AlZnPd (I4mm, tetragonal); r2SCAN; average Bader volume per Pd atom 20.7 Å^3; average Bader volume per Zn atom 13.9 Å^3; average Bader volume per Al atom 8.0 Å^3
ZnPt4Pd3 (C2/m, monoclinic); r2SCAN; average Bader volume per Pd atom 14.5 Å^3; average Bader volume per Pt atom 16.3 Å^3; average Bader volume per Zn atom 10.5 Å^3
Rh5Cr2Mo (I4/mmm, tetragonal); r2SCAN; average Bader volume per Mo atom 13.8 Å^3; average Bader volume per Cr atom 9.9 Å^3; average Bader volume per Rh atom 15.3 Å^3
Mn3Sc2 (Cmce, orthorhombic); r2SCAN; average Bader volume per Sc atom 13.0 Å^3; average Bader volume per Mn atom 21.9 Å^3
AcLaK2O4 (P2/m, monoclinic); r2SCAN; average Bader volume per K atom 20.4 Å^3; average Bader volume per La atom 19.7 Å^3; average Bader volume per Ac atom 22.6 Å^3; average Bader volume per O atom 18.0 Å^3
Ga2ZnRh3 (P-3m1, trigonal); r2SCAN; average Bader volume per Rh atom 16.2 Å^3; average Bader volume per Zn atom 10.2 Å^3; average Bader volume per Ga atom 10.8 Å^3
YCo2RhSi2 (Imma); r2SCAN; average Bader volume per Y atom 14.4 Å^3; average Bader volume per Co atom 13.6 Å^3; average Bader volume per Rh atom 18.9 Å^3; average Bader volume per Si atom 12.0 Å^3
PbSrLi2I6 (R3, rhombohedral); r2SCAN+rVV10; average Bader volume per Li atom 4.3 Å^3; average Bader volume per Sr atom 20.9 Å^3; average Bader volume per Pb atom 27.4 Å^3; average Bader volume per I atom 51.8 Å^3
BiPd4Sb (C2/m, monoclinic); r2SCAN; average Bader volume per Pd atom 17.2 Å^3; average Bader volume per Bi atom 20.5 Å^3; average Bader volume per Sb atom 18.4 Å^3
PuMg2Cs3Br9 (P-3m1, trigonal); r2SCAN+U; average Bader volume per Cs atom 40.1 Å^3; average Bader volume per Mg atom 6.1 Å^3; average Bader volume per Pu atom 24.1 Å^3; average Bader volume per Br atom 40.0 Å^3
CaGe7N10 (Pc, monoclinic); r2SCAN; average Bader volume per Ca atom 16.0 Å^3; average Bader volume per Ge atom 8.9 Å^3; average Bader volume per N atom 17.0 Å^3
RhLa2Ge2 (C2/m, monoclinic); r2SCAN; average Bader volume per La atom 23.3 Å^3; average Bader volume per Rh atom 24.0 Å^3; average Bader volume per Ge atom 25.4 Å^3
K2Fe(SeO4)2·2H2O (P-1); r2SCAN+U; average Bader volume per K atom 19.6 Å^3; average Bader volume per Fe atom 9.7 Å^3; average Bader volume per H atom 1.9 Å^3; average Bader volume per Se atom 8.4 Å^3; average Bader volume per O atom 16.7 Å^3
Hf3NbMn8 (P3m1); r2SCAN; average Bader volume per Hf atom 15.5 Å^3; average Bader volume per Nb atom 17.8 Å^3; average Bader volume per Mn atom 15.4 Å^3
GaCa3Na3Sb4 (P6_3mc, hexagonal); r2SCAN+rVV10; average Bader volume per Na atom 11.1 Å^3; average Bader volume per Ca atom 15.9 Å^3; average Bader volume per Ga atom 18.5 Å^3; average Bader volume per Sb atom 55.7 Å^3
Sn2AgCuY2 (Pm, monoclinic); r2SCAN; average Bader volume per Y atom 16.6 Å^3; average Bader volume per Cu atom 19.7 Å^3; average Bader volume per Ag atom 24.7 Å^3; average Bader volume per Sn atom 32.5 Å^3